Formula & Space group & Case & Functional & Remark & Result \\
\hline
gaseous FeCl & - & name: iron monochloride & ωB97M-V without VV10//ωB97X-D3(BJ) & not checked against measurements; a ground state's spin is unsure & mean static electronic polarizability ⟨α⟩ 8.48 Å3 \\
NH$_{2}$/NH-terminated β-Si$_{3}$N$_{4}$(0001) (6.0 NH$_{2}$ nm⁻², 6.0 NH nm⁻²) & - & reaction N-Hf(NEtMe)3* + NH3 → N-Hf(NH2)(NEtMe)2* + HNEtMe (co-reactant's ligand exchange; following N-H* + Hf(NEtMe)4 → N-Hf(NEtMe)3* + HNEtMe; the grafted Hf is bonded to one NH and one NH2 of the surface), 1.50 nm² surface cell & r²SCAN+rVV10 & not checked against measurements & adsorption energy before reaction (negative if bound) -0.70 eV; reaction energy ΔE, separated reactants → separated products 0.11 eV; reaction energy from separated reactants to separated products, best site found -0.13 eV; energy change from separated reactants to products still adsorbed on the surface -0.03 eV; desorption energy of the volatile product 0.14 eV \\
neutral Al atom interacting with a neutral Tl atom in vacuum & - & lowest state found, E(AB) − E(A) − E(B) & scalar-relativistic PBE0 & not checked against measurements; lacks spin-orbit coupling, which matters here & V(r = 1.6 Å) 10.76 eV; V(r = 1.8 Å) 4.217 eV; V(r = 2 Å) 1.053 eV; V(r = 2.2 Å) -0.424 eV; V(r = 2.4 Å) -1.038 eV \\
gaseous TeH(NMe2) & - & name: (dimethylamido)hydridotellurium & ωB97X-D3(BJ) & - & q$_{Hirshfeld}$(Te) 0.13 e; partial charge (Hirshfeld) of the lone H on central Te -0.01 e; Hirshfeld group charge q(NMe₂) -0.12 e \\
isolated Rh adatom at the A step of stepped Ru(0001) (square microfacet) & - & - & transition-state theory on r²SCAN+rVV10 with PBEsol's prefactor & this method missed its lab check on barriers; the slab's magnetism may be an artefact & ledge-diffusion hop rate per path along the step bottom at 25 °C 0.00048 s⁻¹; ledge-diffusion hop rate per path along the step bottom at 100 °C 0.79 s⁻¹; ledge-diffusion hop rate per path along the step bottom at 250 °C 3700 s⁻¹; ledge-diffusion hop rate per path along the step bottom at 400 °C 400000 s⁻¹ \\
clean (001) face of HfO$_{2}$ in the monoclinic phase & - & reacted TiCl4 (split into Cl3Ti (on Hf and O) and Cl (on Hf)), surface concentration Γ = 0.95 nm⁻² & r²SCAN on r²SCAN+rVV10 geometries & the surface is metastable, as it has a lower form; other products may be lower & vacuum level (VL) shift due to the adsorbate, referenced to the adsorbate-free surface 0.37 eV \\
a-In-Zn-O (cation ratio In:Zn = 1:5) & - & O atom (neighbours Zn at 1.97 Å (which has 3 O), Zn at 1.97 Å (4 O), Zn at 1.98 Å (4 O), In at 2.13 Å (5 O); 3.66 Å from the defect) at an O vacancy holding one H (charge +1; as H on metal; the missing O was bonded to 1 In and 3 Zn; nearest metals Zn at 1.9 Å, Zn at 2.0 Å, In at 2.4 Å, Zn at 2.8 Å and Zn at 3.1 Å) & r²SCAN ΔSCF & not checked against measurements; a learned potential made the glass; without the cell's charged background, about 0.2 eV higher per unit of positive charge & oxygen 1s core-level binding energy minus its mean value in the film without defects 0.62 eV \\
amorphous form of InGaZnO$_{4}$ & - & O atom (bonded to 1 In and 2 Ga; 3.46 Å from the defect) at interstitial H (charge -1; as H on metal; nearest metals Zn at 1.7 Å, Ga at 1.9 Å, In at 3.0 Å, In at 3.3 Å and Zn at 3.4 Å) & r²SCAN & such values missed their lab check; a learned potential made the glass; usually not the lowest form at this charge & oxygen-17 quadrupolar coupling C_Q 4.61 MHz; EFG asymmetry parameter η 0.58 \\
amorphous In-Ga-Zn-O (In:Ga:Zn = 1:1:2) & - & O atom (bonded to 3 In and 1 Zn; 3.09 Å from the defect) at an O vacancy holding two H (charge +2; as one H on metal and a hydroxyl; the missing O was bonded to 3 In and 1 Zn; nearest metals Zn at 1.9 Å, In at 2.0 Å, In at 2.3 Å, In at 2.9 Å and Zn at 3.7 Å) & HSE06 on r²SCAN geometries & such values missed their lab check; a learned potential made the glass & oxygen-17 quadrupolar coupling C_Q -2.42 MHz \\
a-SiO$_{2}$ with a low mass density & - & reaction Si-O + H2O → Si-OH + H-O of one molecule with one Si-O bond, local geometry of one site selected for a low transition state: Si–O 1.63 Å, Si–O–Si 125°, 4 O nearest neighbours at the attacked Si, 2 Si at the leaving O & r²SCAN+rVV10 & not checked against measurements; the glass is a bond-switching model & relative energy ΔE of the reactant complex (free gas + empty glass = 0) -0.56 eV \\
adlayer of atomic Ir on Si-terminated IrSi(011) (axes b < a < c) & - & surface cell area 1.57 nm² & r²SCAN+rVV10//rev-vdW-DF2 & not checked against measurements; the surface itself rearranges; lies above a mixture of thinner and denser layers in rev-vdW-DF2 & mean formation energy per adsorbate under Ir-rich conditions (μ_Ir of the bulk solid) at 2.5 nm⁻² 1.15 eV; mean formation energy per adsorbate under Ir-rich conditions (μ_Ir of the bulk solid) at 5.1 nm⁻² 1.05 eV; mean formation energy per adsorbate under Ir-rich conditions (μ_Ir of the bulk solid) at 7.6 nm⁻² 0.94 eV \\
hexagonal TaSi$_{2}$ (tantalum silicide) & P6$_{2}$22 & off-center substitutional P at the Ta site & RPBE & not checked against measurements & ΔE$_{f}$ relative to the most stable P site (Ta-rich limit set by E$_{f}$ = 0 for a native defect) 5.81 eV; ΔE$_{f}$ relative to the most stable P site (Si-rich limit set by E$_{f}$ = 0 for a native defect) 0.18 eV; formation energy relative to the most stable P site, at the midpoint of the chemical potential range 2.99 eV \\